Simulation summary

| Formula | Symmetry | System | Theory | Remark | Surface energy [J/m^2] |
|---|---|---|---|---|---|
| In5P3As2 | R3m | (11-20) surface, 4.3 Å film | r²SCAN | doubtful: it includes the strain energy of another functional's geometry | 0.5 |
| (110) full-Heusler Co2GaZr surface | Fm-3m, no. 225 | 6.3 Å film | PBEsol | - | 2.0 |